Computed values

DFT-LDA gives orthorhombic WVSiGe (space group Pmm2) (remark: doubtful: it includes the strain energy of another functional's geometry) an energy of formation of -0.09 eV/atom. rev-vdW-DF2 gives monoclinic MoW3O12 (space group Pm) (+1.6% (001) biaxial strain) a calculated band gap of 0.94 eV.